First-principles data

Calculations on the (10-10) surface of NbAu2 in P6/mmm (16.0 Å film) with HSEsol+SOC (remark: doubtful) yield an electron work function of 5.41 eV.
Calculations on the (001) facet of monoclinic Ag$_{4}$Al$_{7}$ in C2/m (6.6 Å slab) with PBEsol yield an electronic density of states near the Fermi level (within about 0.2 eV) of 0.351 states/eV per atom.
With PBEsol, we obtain for orthorhombic K$_{2}$BrClF$_{2}$ in Fmm2 a mean atomic volume of 22.6 A^3/atom.
With r2SCAN, we obtain for the neutral Sr vacancy (site 1 of 2) in tetragonal Sr$_{2}$H$_{2}$BrI in P4mm (24 atoms per supercell) a mean outward displacement of first-shell atoms from the defect site of 0.500 Å and a largest displacement of a host atom of 0.511 Å.
With HSE06, we obtain for a substitutional Si impurity at the P site in monoclinic CsNaCuP in P2$_{1}$/m (1 in every 8 substituted) a calculated electronic gap between occupied and empty levels of 0.751 eV, a net spin magnetic moment per cell of 1 Bohr magnetons and a maximum local spin moment of 0.192 Bohr magnetons.
Calculations on tetragonal AuSnSb$_{2}$ in I$\bar{4}$2d with HSE06 (remark: doubtful: it includes the strain energy of another functional's geometry) yield a heat of formation of 0.02 eV atom⁻¹.
With LDA, we obtain for monoclinic Bi$_{4}$Sb$_{2}$SeTe$_{8}$ in Cm an electron effective mass of 0.11 m₀.
With HSE06, we obtain for the neutral H interstitial in cubic YPd$_{7}$ in Fm$\bar{3}$m (Pd-rich environment, 32 atoms per supercell) (remark: doubtful: it includes the strain energy of another functional's geometry) a defect formation enthalpy ΔH$_{f}$ of -0.51 eV.
With HSE06, we obtain for the (10$\bar{1}$0) facet of hexagonal Ti$_{6}$CoS$_{2}$ in P$\bar{6}$2m (5.8 Å slab) (remark: doubtful: it includes the strain energy of another functional's geometry) a surface energy σ of 1.71 J/m^2.
Calculations on trigonal LaGa$_{2}$Si$_{2}$ in P$\bar{3}$m1 with LDA yield an electronic density of states near the Fermi level (within about 0.4 eV) of 0.386 states/eV per atom.
Calculations on the (100) surface of Ba2Sr6Ca in C2/m (6.2 Å film) with HSE06 (remark: doubtful: it includes the strain energy of another functional's geometry) yield a surface energy σ of 0.39 J/m^2.
With r2SCAN, we obtain for a substitutional Nb impurity at the Rh site in tetragonal RhSn$_{2}$ in I4/mcm (1 in every 8 substituted) an electronic density of states near the Fermi level (within about 0.4 eV) of 0.382 states/eV per atom.
With r2SCAN, we obtain for monoclinic Mg$_{2}$GaAl$_{2}$InO$_{8}$ in Cm (remark: doubtful) a hole effective mass m$_{h}$* harmonically averaged over directions of 1.945 m₀.
Calculations on tetragonal CaAg$_{4}$Zn$_{2}$ in I4/mmm with HISS yield an electronic density of states near the Fermi level (within about 0.2 eV) of 0.279 states/eV per atom.
With PET-OMat-S (machine-learned potential), we obtain for orthorhombic Ca$_{2}$SiSe$_{4}$ in Cmmm a bulk modulus B of 39 GPa.
Calculations on the (001) facet of tetragonal VNbO$_{4}$ in I4$_{1}$/a (5.1 Å slab) with PBEsol yield a maximum local spin moment of 1.327 Bohr magnetons.
Calculations on Sr2Rh4AgSn3 in P-4m2 with r2SCAN yield an electronic density of states near the Fermi level (within about 0.4 eV) of 0.430 states/eV per atom.
With LDA, we obtain for a sheet of AgSeO3 in P21/m (1 layer) an electron work function of 6.19 eV.
Calculations on a substitutional Sb impurity at the P site (site 3 of 3) in monoclinic In$_{7}$NP$_{6}$ in Cm (1 in every 12 substituted) with BLYP (remark: doubtful: it includes the strain energy of another functional's geometry) yield a substitution energy of 0.59 eV.
Calculations on the (010) facet of orthorhombic TiNb$_{2}$Mo$_{3}$ in Amm2 (6.8 Å slab) with HSE06 yield an electron work function of 4.74 eV.
Calculations on the neutral Ar interstitial in trigonal Nb$_{6}$Mn$_{3}$O$_{11}$ in P$\bar{3}$m1 (40 atoms per supercell) with r2SCAN-L (remark: not the ground state) yield a calculated electronic gap between occupied and empty levels of 0.146 eV.
Calculations on a substitutional N impurity at the O site (site 3 of 3) in triclinic CuTiO$_{3}$ (copper titanate) in P$\bar{1}$ (1 in every 18 substituted) with HSE06 (remark: doubtful) yield a calculated width of the largest electronic gap close to E$_{F}$ of 1.725 eV.
Calculations on a slab model of the (111) surface of Y$_{2}$FeGa$_{6}$ (thickness ≈ 15 Å, indices referred to the ordered cell, Al substituted for the outermost Ga) with SOGGA yield a net magnetization of 0.22 μB per atom.
With optB88-vdW, we obtain for Ba2GeTe5 in Cm an electronic density of states near the Fermi level (within about 0.4 eV) of 0.156 states/eV per atom.
With HSE06, we obtain for hexagonal MgCuSb in P6$_{3}$mc (remark: doubtful: it includes the strain energy of another functional's geometry) a heat of formation of -0.32 eV atom⁻¹.
With r2SCAN, we obtain for the neutral Li interstitial in trigonal MgHgZn$_{4}$S$_{6}$ in P3m1 (36 atoms per supercell) a largest displacement of a host atom of 0.386 Å.
Calculations on In3GaTe4 in R-3m with PET-MAD-S 1.6 (machine-learned potential) yield a mean atomic volume of 29.0 A^3/atom.
With BLYP+D3, we obtain for the (010) facet of monoclinic InAl$_{4}$As$_{3}$Sb$_{2}$ in Cm (8.4 Å slab) an electron affinity (EA) of 3.53 eV.
With r2SCAN, we obtain for Mn4Co5Pd in P4/mmm a net magnetization of 2.00 μB per atom.
Calculations on the neutral Zn vacancy (next to 3 S and 1 Te) in trigonal Cd$_{4}$Zn$_{4}$S$_{5}$Te$_{3}$ in P3m1 (pure-element reservoirs, 48-atom supercell) with MACE-MPA-0 (machine-learned potential) yield a defect formation enthalpy ΔH$_{f}$ of 2.19 eV.
With PBEsol, we obtain for the (110) facet of tetragonal MgInSnBi in P4mm (9.7 Å slab) an electron work function of 3.96 eV.
Calculations on the (11-20) surface of La3As2S in P-3m1 (12.8 Å film) with PBEsol yield an electron work function of 2.93 eV.